First-principles data

compound & symmetry & system & method & remark & substitution energy E$_{sub}$ [eV] \\
\hline
MgSiO$_3$ perovskite & - & Te$_{Mg}$, substituted fraction x = 1/8 & r2SCAN & - & 11.15 \\
Pt$_2$Si & I4/mmm & In$_{Pt}$, substituted fraction x = 1/16 & PBEsol & - & 2.55 \\
Zn$_2$HgMgTe$_4$ & R3m & Al$_{Zn}$ (site 2 of 2), substituted fraction x = 1/8 & PBEsol+D3 & doubtful: it includes the strain energy of another functional's geometry & 0.60 \\
AgPdSrBa & F$\bar{4}$3m & Ni$_{Ag}$, substituted fraction x = 1/8 & WC & doubtful: it includes the strain energy of another functional's geometry & 1.22 \\
VCu$_3$S$_4$ & I$\bar{4}$2m & Mo$_{V}$, substituted fraction x = 1/4 & BLYP & doubtful: it includes the strain energy of another functional's geometry & 1.14 \\
epsilon-FeSi & - & Zn$_{Si}$, substituted fraction x = 1/16 & optPBE-vdW & doubtful & 1.59 \\
Cr2GaC MAX phase & P63/mmc & Hg substituting for Ga, 1 in 8 & mBEEF & doubtful: it includes the strain energy of another functional's geometry & -0.45 \\
chalcopyrite-type CuPN$_2$ & - & Au$_{P}$, substituted fraction x = 1/8 & MACE-MPA-0 (machine-learned potential) & doubtful & 4.61 \\
Mn$_3$N$_2$ & P4/mmm & Ti$_{Mn}$ (5-fold site), substituted fraction x = 1/24 & MACE-MPA-0 (machine-learned potential) & - & -2.27 \\
In$_2$Cu$_3$Pd$_3$ & Pmmm & Pt$_{Pd}$ (site 2 of 3), substituted fraction x = 1/12 & SevenNet-l3i5 (machine-learned potential) & - & -0.15 \\
GaHg$_2$CuTe$_4$ & I$\bar{4}$ & Mg$_{Cu}$, substituted fraction x = 1/5 & r2SCAN+D3(BJ)+SOC & doubtful: it includes the strain energy of another functional's geometry & -1.03 \\
SnPdScLi & F$\bar{4}$3m & Tl$_{Sn}$, substituted fraction x = 1/8 & LDA & doubtful: it includes the strain energy of another functional's geometry & 1.11 \\
Ti4Nb2CN5 & C2/m & Cl substituting for N (site 3 of 3), 1 in 15 & HSE06 & - & 3.81 \\
Cu3Au-type Ni$_3$Mn & - & Cr$_{Ni}$, substituted fraction x = 1/24 & PBEsol & doubtful & 0.05 \\
RbCl & R3m & Sr$_{Rb}$ (site 1 of 2), substituted fraction x = 1/14 & PET-OMat-S (machine-learned potential) & - & 0.10 \\
Cd$_2$MgSe$_3$ & P1 & Cl$_{Se}$ (site 1 of 6), substituted fraction x = 1/12 & r2SCAN & - & 0.80 \\
Zn$_4$CsP$_3$ & P4/mmm & Ge$_{P}$ (8-fold site), substituted fraction x = 1/12 & MS-B86bl & doubtful: it includes the strain energy of another functional's geometry & 0.81 \\
eta2-CuAl & - & Hg$_{Al}$ (next to 5 Al and 6 Cu), substituted fraction x = 1/15 & SevenNet-l3i5 (machine-learned potential) & - & 0.71 \\
In$_2$S$_3$ & I4$_1$/amd & Sb$_{S}$ (site 1 of 3), substituted fraction x = 1/24 & AM05 & doubtful: it includes the strain energy of another functional's geometry & 2.40 \\
Cd7Se2Te5 & R3m & Hg substituting for Cd (site 4 of 7), 1 in 21 & AM05 & doubtful: it includes the strain energy of another functional's geometry & 0.53 \\
Pt$_2$B & P6$_3$/mmc & Ti$_{Pt}$, substituted fraction x = 1/16 & r2SCAN & - & -1.44 \\
SnV$_3$O$_8$ & P2 & Bi$_{V}$ (site 2 of 3), substituted fraction x = 1/6 & MS0 & doubtful: it includes the strain energy of another functional's geometry & 5.07 \\
zinc-blende BeSe & F-43m & Fe substituting for Be, 1 in 27 & r2SCAN & - & 1.96 \\
Pb$_7$SSe$_2$Te$_4$ & P1 & As$_{Te}$ (site 4 of 4), substituted fraction x = 1/8 & SG4 & doubtful: it includes the strain energy of another functional's geometry & 1.13 \\
Al$_4$La$_3$Ge$_2$ & C2/m & Zn$_{Ge}$, substituted fraction x = 1/6 & r2SCAN+SOC & - & 0.90 \\
Cu$_2$Pt$_7$ & P$\bar{3}$1m & Ag$_{Cu}$, substituted fraction x = 1/6 & PBEsol & - & 0.51 \\
Sc$_7$CBr$_{12}$ & R3 & S$_{Br}$ (site 3 of 4), substituted fraction x = 1/24 & rev-vdW-DF2 & doubtful: it includes the strain energy of another functional's geometry & 0.27 \\
ScLa$_3$O$_6$ & Cmc2$_1$ & N$_{O}$ (site 1 of 4), substituted fraction x = 1/24 & PBEsol & - & 5.67 \\
SnCu$_2$ & P4/nmm & Ge$_{Sn}$, substituted fraction x = 1/8 & PBEsol & - & 0.30 \\
CuBiHfS4 & Imma & Ti substituting for Hf, 1 in 4 & GAM & - & 0.98 \\
Ru2Al3 & I4/mmm & Ti substituting for Ru, 1 in 10 & HSE06 & doubtful: it includes the strain energy of another functional's geometry & 1.38 \\
In4Al2NP5 & Pm & Si substituting for Al (site 2 of 2), 1 in 4 & LDA & doubtful: it includes the strain energy of another functional's geometry & 1.33 \\